Computed values

Ni2Pt4Si3 (space group Amm2)
functional: DFT (PBEsol)
remark: doubtful: the cell and its end members may not have kept one structure
enthalpy of mixing ΔH_mix from the P-62m end members Pt2Si and Ni2Si: 22.59 meV atom⁻¹

NiPtSi (space group P-62m)
functional: r2SCAN meta-GGA
remark: doubtful: it includes the strain energy of another functional's geometry
enthalpy of mixing ΔH_mix from the P-62m end members Pt2Si and Ni2Si: 20.61 meV atom⁻¹